Within r2SCAN+rVV10, Si3C2 (I41/amd) is found to have a cell volume per atom of 12 Å3/atom. Within r2SCAN, LaB3O6 (P21/c) is found to have a r2SCAN phonon thermal conductivity κph in the direction of best heat conduction at 300 K of 5.99 W/(m·K). Y2Fe3Al (R-3m) was studied in r2SCAN, where its net magnetization equals 0.0 Bohr magnetons per atom. Within HSE06, C3F (R-3m) is found to have a calculated energy gap of 5.9 eV. Within r2SCAN, Mg2GaSbN4 (I-42m) is found to have a B0 of 147 GPa. SrVF5 (P21/c) was studied in r2SCAN+U, where its B0 equals 65 GPa. Within harmonic phonons in HSE06 (as a correction to r2SCAN's), ZnSn(BO3)2 (R-3) (element: Sn) is found to have a HSE06 rms displacement of Sn along one axis at 0 K of 0.03 Å and a HSE06 rms displacement of Sn along one axis at 298 K of 0.057 Å. K4CdBi2 (R-3m) was studied in HSE06, where its calculated direct band gap equals 0.91 eV and its calculated band gap with SOC equals 0.43 eV. Within r2SCAN, KTlRe2O8 (P21) is found to have a static dielectric constant κ of 7. BiSbTe3 (C2/m) was studied in HSE06, where its calculated direct band gap equals 1.05 eV. Within HSE06, ordered Mg0.25Hg0.5Zn0.25Te (I-42m) is found to have a calculated energy gap of 1.2 eV. chalcopyrite MgSiAs2 (I-42d) was studied in r2SCAN, where its Debye average elastic wave velocity (vm) equals 3.31 km s⁻¹, its maximum speed of sound in any direction equals 5.90 km s⁻¹, its minimum sound velocity over all directions equals 2.23 km s⁻¹, its Zac (polycrystalline) equals 19.8 MRayl and its Cahill minimum thermal conductivity κ_min at 300 K equals 0.71 W/(m·K).